Calculated properties

rhombohedral YCaPTe [R3m] by DFT (LDA) => atomic volume 25.6 Å³/atom
tetragonal MnPt₃La₂Si₄ [P4̄m2] by hybrid DFT (HSE06) => atomic volume 18.4 Å³/atom
V9Mo2 [C2/m] by vdW-DF3-opt2 => atomic volume 13.5 Å³/atom
rhombohedral Pt₂RbKF₁₂ [R3̄m] by DFT-PBEsol => atomic volume 15.8 Å³/atom
tetragonal SnScBa₂O₆ [P4/mmm] by r2SCAN+D3(BJ)-ATM => atomic volume 14.3 Å³/atom
triclinic CaAsP₂ [P1̄] by MS1 => atomic volume 21.7 Å³/atom
monoclinic ZrHf₂Ba₃P₆ [C2/m] by hybrid DFT (HSE06) => atomic volume 24.6 Å³/atom
Ir3Rh3Al2 [Pmmm] by DFT (r2SCAN) => atomic volume 13.9 Å³/atom